{"compound": "wurtzite InAs", "space_group": "P63mc", "system": "-1.5% biaxial strain in the (0001) plane", "method": "r2SCAN+D4", "E_strained − E_unstrained [meV/atom]": 5.247, "mean biaxial stress (tension positive) [GPa]": -2.019}
{"compound": "Al3PSb2", "space_group": "I-4m2", "system": "-0.5% biaxial strain in the (110) plane", "method": "DFT-PBEsol", "E_strained − E_unstrained [meV/atom]": 0.397, "mean biaxial stress (tension positive) [GPa]": -0.466}
{"compound": "chalcostibite copper antimony disulfide", "space_group": "Pnma, No. 62", "system": "+3.6% strain along the [100] axis, no transverse cell relaxation", "method": "PET-OMat-S (machine-learned potential)", "E_strained − E_unstrained [meV/atom]": 7.584, "uniaxial stress (+ tensile, − compressive) [GPa]": 3.128}
{"compound": "β-gallium(III) oxide", "system": "under biaxial strain of +1.5% in the (010) plane", "method": "DFT (r2SCAN)", "E_strained − E_unstrained [meV/atom]": 5.436, "mean biaxial stress (tension positive) [GPa]": 5.442}
{"compound": "TiAl2", "space_group": "Cmmm", "system": "-2% biaxial strain in the (100) plane", "method": "EAM (force field)", "E_strained − E_unstrained [meV/atom]": 8.060, "mean biaxial stress (tension positive) [GPa]": -4.051}
{"compound": "Cs3K2AuSb2", "space_group": "R-3m", "system": "+1.2% biaxial strain in the (0001) plane", "method": "DFT (r2SCAN)", "E_strained − E_unstrained [meV/atom]": 1.481, "mean biaxial stress (tension positive) [GPa]": 0.466}
{"compound": "BiSb3O8", "space_group": "C2, No. 5", "system": "under biaxial strain of +1% in the (001) plane", "method": "MS1", "E_strained − E_unstrained [meV/atom]": 1.796, "mean biaxial stress (tension positive) [GPa]": 2.232}
{"compound": "NaLi2BiI6", "space_group": "R3, No. 146", "system": "under biaxial strain of +1.5% in the (0001) plane", "method": "DFT-PBEsol", "E_strained − E_unstrained [meV/atom]": 1.376, "mean biaxial stress (tension positive) [GPa]": 0.419}